[DD-PBE0 on HSE06 geometries] disilicon dinitride oxide (space group Cmc2₁, no. 36), Co-on-Si substitution, charge 0, spin 5/2, about C1 symmetry, nucleus: N with 2 Si at 1.71 to 1.72 Å and 1 Co at 1.84 Å, 1.84 Å from the atom with the most spin (remark: the sign means little, as η is near 1): ¹⁴N quadrupole coupling constant e²qQ/h = 0.28 MHz
[r2SCAN on HSE06 geometries] hexagonal boron nitride, antisite N on the B sublattice adjacent to an Al-on-B substitution, at the measured lattice, charge +1, spin 1/2, about C1 symmetry, nucleus: N with 3 N at 1.34 to 1.40 Å, part of the defect and with the most spin: ¹⁴N quadrupole coupling constant e²qQ/h = -5.83 MHz, net unpaired spin inside the atomic Voronoi polyhedron = 0.444 electrons
[r2SCAN on HSE06 geometries] aluminium nitride, Y-on-Al substitution adjacent to a Ge-on-Al substitution, charge 0, spin 1/2, about C1 symmetry, nucleus: N with 2 Al at 1.83 to 1.84 Å, 1 Ge at 1.91 Å and 1 Y at 2.19 Å, 1.91 Å from the atom with the most spin (remark: this charge is never the stable one; the sign means little, as η is near 1): ¹⁴N quadrupole coupling constant e²qQ/h = -2.05 MHz
[r2SCAN on HSE06 geometries] β-trisilicon tetranitride, Ge-on-Si substitution adjacent to a Ge-on-Si substitution, charge -1, spin 1/2, about C1 symmetry, nucleus: N with 2 Si at 1.66 to 1.69 Å and 1 Ge at 1.93 Å, 1.93 Å from the atom with the most spin (remark: this charge is never the stable one): ¹⁴N quadrupole coupling constant e²qQ/h = -1.78 MHz, net unpaired spin inside the atomic Voronoi polyhedron = 0.170 electrons
[r2SCAN on HSE06 geometries] wurtzite GaN (space group P63mc), Ca on Ga's site next to Fe on Ga's site, charge 0, spin 2, about Cs symmetry, nucleus: N with 1 Fe at 1.82 Å, 2 Ga at 1.96 Å and 1 Ca at 2.28 Å, 1.82 Å from the atom with the most spin: ¹⁴N quadrupole coupling constant e²qQ/h = 1.74 MHz, net unpaired spin inside the atomic Voronoi polyhedron = 0.058 electrons